Compound & Case & Method & Remark & Local s spin magnetization inside the PAW sphere [electrons] & p-projected spin density integrated over the atomic PAW sphere [electrons] & d-orbital spin population in the atom's PAW sphere [electrons] \\
\hline
amorphous InGaZnO4 (cooled at 3 K/ps) & In atom (neighbours O at 2.08, 2.10, 2.13, 2.23 and 2.25 Å; nearest metal Ga at 3.21 Å; 2.32 Å from the defect) at an O vacancy (charge +1; the missing O was bonded to 3 In; nearest metals In at 1.8 Å, In at 2.3 Å, In at 2.4 Å, Ga at 2.9 Å and Ga at 3.5 Å) & HSE06 on r²SCAN geometries & a learned potential made the glass; it may ionize in a larger cell; this form is never the stable one in HSE06 & 0.012 & 0.005 & 0.004 \\